B3LYP-D4/C-PCM with 12 explicit outer waters run on [Ru(C3H4N2)(OH)(H2O)4]2+ cation in aqueous media, octahedral, doublet, ligand bound by 1 ring N, protonated at ring N; ligand, in any protonation state: pyrazole finished: dav(Ru–N_ring) = 2.016 Å, average Ru–O distance to the hydroxo ligands = 1.970 Å, d_avg(Ru–OH₂) = 2.098 Å, H-bond count with outer waters (solute as donor) = 8, number of H-bonds accepted from outer-shell waters = 3